Computed values

Ru2Si (#62) / r2SCAN / formation enthalpy -0.4 eV per atom
K5IO6 (#12) / HSE06 / theoretical bandgap energy 3.5 eV